Computed values

crystal & space group & system & theory & result & experimental value \\
\hline
orpiment (As2S3) & P21/c & Bi substituting for As (site 2 of 2), 1 in 16 & HSE06+D3(BJ) & theoretical max. energy gap near E$_{F}$ 2.588 eV; theoretical HOMO-LUMO gap 2.588 eV & undoped As2S3 (monoclinic, P21/c): band gap 2.5 eV \\
Ta$_{3}$RhPt$_{2}$ & P4/mmm & - & HISS & cell volume per atom 15.7 A^3/atom & - \\